Computed values

| Crystal | System | Theory | Remark | Angle of emergence of the backscattered Ar from the normal [°] | lab-frame scattering angle of reflected Ar w.r.t. its incident direction [°] |
|---|---|---|---|---|---|
| (0001)-oriented beta-Si3N4 with 6.0 OH plus 6.0 NH per nm² of surface | one impact of a neutral 25 eV Ar atom, incidence along the normal, b = 0.96 Å to O at height 1.2 Å above the top and b = 1.84 Å to H at height 1.1 Å above the top, aimed 0.1 Å from the highest Si atom, slab at 0 K | r2SCAN molecular dynamics | not checked against measurements; one trajectory, not a mean | 15 | 165 |